{"compound": "amorphous mixed oxide of indium, gallium and zinc in the atomic proportions 2:2:1", "system": "In atom (bonded to 5 O at 2.09 to 2.27 Å) (the higher in coupling of 2 such), defect-free, quenched sample 7", "method": "r2SCAN with semicore states", "remark": "such values missed their lab check, which had only other elements; a learned potential made the glass", "quadrupole coupling C_Q of ¹¹⁵In [MHz]": 369}
{"compound": "atomic F adsorbed on bare cubic TaN(100), distorted", "system": "coverage 0.65 per nm²", "method": "r2SCAN+rVV10", "remark": "this method missed its lab check; distant slab atoms move, so it may depend on the cell's size; the thin slab distorts; the surface is metastable, as it has a lower form", "adsorption energy (negative if bound) [eV]": -5.93, "adsorption energy (against half a free F2 molecule) [eV]": -5.07}
{"compound": "zinc(II) selenide (ZnSe)", "system": "Ge_{Zn} defect, with the pure elements as reservoirs", "method": "r2SCAN with HSE06 band edges", "remark": "not checked against measurements", "formation energy with Fermi level in mid gap [eV]": 2.40, "most stable charge with Fermi level in mid gap [e]": 1}
{"compound": "gas-phase dissociative electron attachment e⁻ + SiCl3(Me-amd) → SiCl3⁻ + Me-amd", "system": "Me-amd: N,N'-dimethylacetamidinato", "method": "ωB97M-V//ωB97X-D3(BJ)", "remark": "not checked against measurements", "thermochemical threshold energy at 0 K [eV]": 1.38}